First-principles data

r2SCAN meta-GGA run on KRhF₆ (R-3) (remark: without LO-TO splitting) finished: highest Γ-point phonon frequency = 652 1/cm
r2SCAN meta-GGA run on chalcopyrite ZnSnN₂ (I-42d), +1% biaxial strain parallel to (001), zero out-of-plane strain (remark: without LO-TO splitting) finished: highest Γ-point phonon frequency = 646 1/cm